Crystal	Space group	Method	Result
RhMnCuSe4	Imma, #74	r²SCAN	μ_Cu -0.12 Bohr magnetons; μ_Mn 3.49 Bohr magnetons; μ_Rh -0.04 Bohr magnetons
EuSO5H	P21/c, #14	r²SCAN	modulus of elasticity in shear 33.2 GPa; elastic modulus 87.5 GPa; Poisson ratio 0.32; mass density 4.92 g/cm^3; bulk modulus 78.3 GPa; universal anisotropy index (5G_V/GR + KV/KR − 6) 2.5